formula & space group & case & functional & remark & result \\
\hline
AgCuCdGeSe$_4$ & I-4, #82 & H at an interstitial site & r²SCAN+rVV10 with HSE06 band edges & - & (+1/0) thermodynamic transition level above the valence band edge 0.81 eV; (+1/0) thermodynamic transition level below the conduction band edge 0.01 eV \\
SrIr4B4 & P42/n & (130) surface, ending in B over B and Ir & r2SCAN & - & work function 4.32 eV \\
wurtzite AlN & P63mc & Hf on Al's site next to Zn on Al's site & HSE06 & - & complex binding energy for Hf$_{\mathrm{Al}}^{+1}$ + Zn$_{\mathrm{Al}}^{0}$ → (Hf$_{\mathrm{Al}}$-Zn$_{\mathrm{Al}}$)$^{+1}$ (energy released on pairing) 0.16 eV; complex binding energy for Hf$_{\mathrm{Al}}^{+1}$ + Zn$_{\mathrm{Al}}^{-1}$ → (Hf$_{\mathrm{Al}}$-Zn$_{\mathrm{Al}}$)$^{0}$ (energy released on pairing) 0.65 eV; complex binding energy for Hf$_{\mathrm{Al}}^{0}$ + Zn$_{\mathrm{Al}}^{-1}$ → (Hf$_{\mathrm{Al}}$-Zn$_{\mathrm{Al}}$)$^{-1}$ (energy released on pairing) 0.21 eV \\
CsEuBr$_3$(010) slab & Pnma, #62 & terminated by CsBr over Br, from the bulk band edges & r²SCAN+rVV10 & - & electron affinity 1.08 eV \\
orthorhombic perovskite SrHfO$_3$ & Pnma, #62 & N incorporated on the O sublattice, on the 8d position, fractional coordinates 0.22, 0.54, 0.72 & r²SCAN with HSE06 band edges & further charges may be stable & number of unpaired electrons per defect of charge +2 1; number of unpaired electrons per defect of charge 0 1; number of unpaired electrons per defect of charge -1 0.00 \\
rhombohedral YOF & - & migration of the Li interstitial, q = +1 & HSE06 & The lowest form's or the saddle's largest moves, in the smaller cell and then in HSE06, add up to over 0.8 Å, so HSE06's value is less sure & E$_m$ in the (0 0 1) plane 1.91 eV \\
Rb2Ni(H2P2O7)2·2H2O & P-1 & - & r²SCAN+U & - & formation energy -1.93 eV atom⁻¹ \\
Hf$_3$Si(101) slab & I4/mmm, #139 & terminated by a half-occupied layer of Si over Hf & r2SCAN & - & azimuthally averaged tensile surface stress 2.4 N/m \\